Calculated properties

Calculations on SrCu2Sn2 (C2/m) (+2% uniaxial strain along [001], other dimensions held) with GGA-PBEsol (remark: without LO-TO splitting) yield a highest zone-center phonon of 199 cm-1.